| Crystal | Space group | System | Theory | Result |
|---|---|---|---|---|
| AuCu4(110) | #139 | 7.7 Å thick layer | r²SCAN | average nearest-neighbor distance 2.483 Å; height difference between the highest and lowest nuclei in the film 6.123 Å; smallest interatomic separation 2.427 Å |
| Sc3Pd2Ni | P-3m1 | (10-10) surface, 7.9 Å film | r²SCAN | average nearest-neighbor distance 2.635 Å; height difference between the highest and lowest nuclei in the film 6.549 Å; smallest interatomic separation 2.498 Å |
| VMoRu(001) | #129 | 9.2 Å thick layer | r²SCAN | average nearest-neighbor distance 2.529 Å; height difference between the highest and lowest nuclei in the film 7.268 Å; smallest interatomic separation 2.474 Å |
| Pt5Sn(100) | #65 | 10.0 Å thick layer | r²SCAN | average nearest-neighbor distance 2.753 Å; height difference between the highest and lowest nuclei in the film 8.423 Å; smallest interatomic separation 2.717 Å |
| TiPt8(100) | #139 | 12.4 Å thick layer | r²SCAN | average nearest-neighbor distance 2.699 Å; height difference between the highest and lowest nuclei in the film 10.98 Å; smallest interatomic separation 2.658 Å |
| Hf2TaSn2Se10 | #12 | free-standing 2D crystal, 1 monolayer | r²SCAN+D3(BJ) | average nearest-neighbor distance 2.637 Å; thickness between the outermost atoms 3.216 Å; a-axis length 3.725 Å; unit cell dimension b 33.28 Å |
| ramsdellite titanium dioxide(100) | #62 | 9.4 Å thick layer | r²SCAN | average nearest-neighbor distance 1.844 Å; height difference between the highest and lowest nuclei in the film 8.921 Å; smallest interatomic separation 1.827 Å |
| Ag8Sn3(100) | #12 | 4.5 Å thick layer | r²SCAN | average nearest-neighbor distance 2.795 Å; height difference between the highest and lowest nuclei in the film 3.136 Å; smallest interatomic separation 2.746 Å |
| ordered Nb2W0.5Mo2.5(110) | #123 | 6.8 Å thick layer | r²SCAN | average nearest-neighbor distance 2.720 Å; height difference between the highest and lowest nuclei in the film 4.499 Å; smallest interatomic separation 2.627 Å |
| Mg5Rh4In(110) | #123 | 8.8 Å thick layer | r²SCAN | average nearest-neighbor distance 2.674 Å; height difference between the highest and lowest nuclei in the film 7.153 Å; smallest interatomic separation 2.593 Å |
| ZrPdSn(11-20) | #194 | 9.3 Å thick layer | r²SCAN | average nearest-neighbor distance 2.787 Å; height difference between the highest and lowest nuclei in the film 7.434 Å; smallest interatomic separation 2.632 Å |
| Fr2TlRhF6(110) | #225 | 13.1 Å thick layer | HSE06 | average nearest-neighbor distance 2.254 Å; height difference between the highest and lowest nuclei in the film 12.10 Å; smallest interatomic separation 1.950 Å |
| Sc4Ag2CuAl(11-20) | #166 | 11.8 Å thick layer | r²SCAN | average nearest-neighbor distance 2.797 Å; height difference between the highest and lowest nuclei in the film 9.796 Å; smallest interatomic separation 2.668 Å |
| Zn3Al(110) | #123 | 5.9 Å thick layer | r²SCAN | average nearest-neighbor distance 2.706 Å; height difference between the highest and lowest nuclei in the film 4.175 Å; smallest interatomic separation 2.659 Å |
| MoFePtNi | - | film with its surfaces parallel to the (100) planes, roughly 7 Å in thickness, outermost Fe sites occupied by Mn | GGA-PBEsol | average nearest-neighbor distance 2.516 Å; thickness between the outermost atoms 5.776 Å; separation between a replacement atom and the closest atom in the rest of the thin film 2.645 Å |
| GdCuGe | P63/mmc | (11-20) surface, 6.3 Å film | GGA-PBEsol | average nearest-neighbor distance 2.576 Å; height difference between the highest and lowest nuclei in the film 4.407 Å; smallest interatomic separation 2.373 Å |
| LaPt3Sb | I4mm | (100) surface, 8.3 Å film | r²SCAN | average nearest-neighbor distance 2.682 Å; height difference between the highest and lowest nuclei in the film 7.823 Å; smallest interatomic separation 2.542 Å |
| Pb4SnSe2Te3(100) | #107 | 6.7 Å thick layer | HSE06 | average nearest-neighbor distance 2.845 Å; height difference between the highest and lowest nuclei in the film 4.571 Å; smallest interatomic separation 2.616 Å |
| MoNi8 | I4/mmm | (100) surface, 14.9 Å film | GGA-PBEsol | average nearest-neighbor distance 2.437 Å; height difference between the highest and lowest nuclei in the film 13.50 Å; smallest interatomic separation 2.353 Å |
| HfPd4In3(100) | #139 | 4.6 Å thick layer | r²SCAN | average nearest-neighbor distance 2.721 Å; height difference between the highest and lowest nuclei in the film 2.928 Å; smallest interatomic separation 2.587 Å |
| Mg2GeSi2O8(001) | #12 | 22.9 Å thick layer | r²SCAN | average nearest-neighbor distance 1.709 Å; height difference between the highest and lowest nuclei in the film 22.09 Å; smallest interatomic separation 1.562 Å |
| Au2Ag3(001) | #71 | 7.2 Å thick layer | r²SCAN | average nearest-neighbor distance 2.820 Å; height difference between the highest and lowest nuclei in the film 5.625 Å; smallest interatomic separation 2.813 Å |
| Ca5Mg(110) | #123 | 11.1 Å thick layer | r²SCAN | average nearest-neighbor distance 3.588 Å; height difference between the highest and lowest nuclei in the film 8.431 Å; smallest interatomic separation 3.331 Å |
| lithium metaplumbate | - | film with its surfaces parallel to the (010) planes, roughly 14 Å in thickness, outermost Pb sites occupied by Zr | GGA-PBEsol | average nearest-neighbor distance 2.023 Å; thickness between the outermost atoms 12.65 Å; separation between a replacement atom and the closest atom in the rest of the thin film 1.961 Å |